Simulation summary

crystal & case & theory & remark & result \\
\hline
dehydrated surface of amorphous SiO2 bearing strained, exposed Si centers and 1.4 free OH groups per square nanometer & reaction Si3H8 → SiH(SiH3)2* + H* (opening one of the surface's Si-O bonds), lateral cell area: 1.45 nm² & r²SCAN+rVV10 & one patch of a glass that a learned potential made; the slab has a lower form & Si–O separation at the saddle point for the bond that forms 2.10 Å; H–Si separation at the saddle point for the bond that forms 1.60 Å; dTS(Si–H) of the bond cleaved in the reaction 1.66 Å; dTS(O–Si) of the bond cleaved in the reaction 1.87 Å; lower bound on ν_imag of the transition state 165 cm-1; ZPE correction to the transition-state energy, relative to the separated reactants 0.07 eV \\
H-terminated Si(111) (one H per surface Si atom) & etch step (*Si)SiHCl2 + H2O(g) → *SiH + SiHCl2(OH)(g) (H2O breaking the last Si-Si back bond), periodic slab with a lateral area of 1.15 nm² & r²SCAN+rVV10 & - & Si-O distance at the transition state (a bond that the reaction forms) 1.78 Å; Si-H distance at the transition state (a bond that the reaction forms) 2.06 Å; scissile O–H bond length in the transition structure 1.06 Å; TS bond distance of the Si–Si bond cleaved in the reaction 2.98 Å; lower bound on the magnitude of the TS imaginary frequency 384 cm-1 \\